DFT results

## gas-phase reaction SnMe3(OH) → SnMe3 + OH
ωB97M-V//PBE0-D3(BJ) results
remark: not checked against measurements
bond dissociation enthalpy at 298 K: 398.6 kJ/mol
Gibbs energy of reaction at 298 K and 1 bar: 357 kJ/mol
Gibbs energy of reaction at 500 K and 1 bar: 328 kJ/mol
Gibbs energy of reaction at 700 K and 1 bar: 300 kJ/mol

## polar orthorhombic (Pca21) HfO2 with Sr on 3.12% of the cation sites and compensating vacancies on 1.56% of the O sites, (111) film at -2% biaxial strain, one quasi-random Hf31SrO63 cell, uniform polarization reversal through the tetragonal structure
PBEsol results
remark: not checked against measurements; the tetragonal structure is distorted
switching barrier: 54.8 meV per formula unit
energy of the reversed state relative to the start, with the dopants left in place: 37.1 meV per formula unit
spontaneous polarization (half the charge switched along c): 53.2 μC/cm²

## CO2 on trimethylsilylated α-cristobalite SiO2(101) (2.4 OSiMe3 and 2.4 OH per nm²), coverage 0.61 per nm², reacted: C2H3O2 (with CH3 from the surface, on Si)
rev-vdW-DF2//r2SCAN+rVV10 results
remark: not checked against measurements; one of several forms of this termination; other products may be lower
reactive adsorption energy from the gas (negative if exothermic): -1.04 eV

## amorphous indium gallium zinc oxide with an atomic ratio of In:Ga:Zn = 10:1:1, O atom (of a hydroxyl; neighbours Zn at 2.13 Å (which has 5 O), In at 2.20 Å (6 O), In at 2.28 Å (5 O); H at 1.003 Å; 1.0 Å from the defect) at interstitial H (charge +1; as a hydroxyl; nearest metals Zn at 2.4 Å, In at 2.6 Å, Ga at 2.6 Å, In at 2.7 Å and In at 2.8 Å), broadening = 1 eV, energy calibrated to expt. ZnO peak
r2SCAN with a full core hole results
remark: such values missed their lab check; a learned potential made the glass
onset of the O K-edge absorption (where the cross-section reaches 0.25 Mb): 533.34 eV
centroid of the O K-edge absorption (over 528 to 548 eV): 539.31 eV
peak energy of the O K-edge absorption (1st of 2 peaks): 535.2 eV
peak energy of the O K-edge absorption (2nd of 2 peaks): 539.0 eV